crystal  space group  case  method  thermoelectric power for 10¹⁹ electrons/cm³ at 600 K in the DOS scattering model [μV K⁻¹]  Seebeck coefficient α at nh = 10¹⁹ cm⁻³ and T = 600 K with relaxation time τ ∝ 1/DOS [μV K⁻¹]
SnGe4Te5  R3m  temperature: 600, bands: hse06, doping: 19  Boltzmann transport with scattering in proportion to the density of states (r2SCAN's bands fitted to HSE06's, with spin-orbit coupling)  -240  276